Simulation summary

- Nb₅S₄ (space group I4/m, no. 87): r²SCAN formation enthalpy -1.02 eV per atom
- Ta2Te2O11 (space group C2/c): HSE formation enthalpy -1.78 eV per atom
- Cs₂WO(O₂)F₄ (space group Cmc2₁, no. 36): r2SCAN+rVV10 formation enthalpy -2.58 eV per atom
- TaIrSn (space group P4₂/mmc, no. 131): r²SCAN formation enthalpy -0.58 eV per atom
- Ni₂SiP (space group Pnma, no. 62), NM calculation: r²SCAN formation enthalpy -0.41 eV per atom
- LiV₆O₇ (space group C2/m, no. 12): r²SCAN formation enthalpy -2.33 eV per atom
- IrNb₃Mo₂Te₈ (space group Cm, no. 8): r2SCAN+rVV10 formation enthalpy -0.29 eV per atom
- MnGa3Nb11WO36 (space group P1): r²SCAN formation enthalpy -2.64 eV per atom
- AlAsO4 (space group P2/c): r2SCAN+rVV10 formation enthalpy -2.22 eV per atom; vs experiment: AlAsO4 (P3121): formation enthalpy = -1431.1 kJ/mol (298.15 K)
- YHfAu₅ (space group P4/nmm, no. 129): r²SCAN formation enthalpy -0.64 eV per atom
- La7PmBi7IO32 (space group P1): r²SCAN formation enthalpy -2.10 eV per atom
- CdI2-type MnI₂: r2SCAN+rVV10 formation enthalpy -0.81 eV per atom; vs experiment: formation enthalpy = -59.3 kcal/mol (298 K)
- Cu2MgTe2 (space group R-3m): optB86b-vdW formation enthalpy -0.31 eV per atom
- La₆Nd₂O₁₀NF (space group P2/m, no. 10), NM calculation: r²SCAN formation enthalpy -3.50 eV per atom
- Na₆Ba₃Zr₂₆N₃₉ (space group P3, no. 143): r²SCAN formation enthalpy -1.62 eV per atom
- Pb₂Bi₂Cu₂O₄TeSe (space group P4/nmm, no. 129): r2SCAN+rVV10 formation enthalpy -0.89 eV per atom
- BiHf₁₇Sn₆O₄₈ (space group C2, no. 5): r²SCAN formation enthalpy -3.17 eV per atom
- ZnBe₂S₃ (space group P3₁, no. 144): r²SCAN formation enthalpy -1.12 eV per atom
- Zn₃BeO₄ (space group I-42m, no. 121): r²SCAN formation enthalpy -1.93 eV per atom
- BiScSe₃ (space group Pnma, no. 62): r2SCAN+rVV10 formation enthalpy -1.19 eV per atom
- VW₆MnZn₈Al₁₆ (space group Pm, no. 6): r2SCAN+rVV10 formation enthalpy -0.15 eV per atom
- WFeGe (space group F-43m): r2SCAN+rVV10 formation enthalpy 0.03 eV per atom
- MoNiBi₄ (space group P2₁2₁2, no. 18): r2SCAN+rVV10 formation enthalpy 0.27 eV per atom
- Pd₆Ge₂Bi (space group P-62m, no. 189): r2SCAN+rVV10 formation enthalpy -0.37 eV per atom